DFT results

Calculations on the H-transfer step from adsorbed N2H4 to the Ru(0001) surface, N2H4* → NH2NH* + H* with rev-vdW-DF2 (remark: this method missed its lab check) yield an activation energy from the adsorbed reactant of 0.86 eV and a transition-state energy relative to the gas-phase reactant of -0.87 eV.
With rev-vdW-DF2, we obtain for the reaction CH3NH2* → CH2NH2* + H* on Si-terminated Mo3Si(110) (remark: this method missed its lab check) an activation energy from the adsorbed reactant of 1.44 eV and a transition-state energy relative to the gas-phase reactant of 0.15 eV.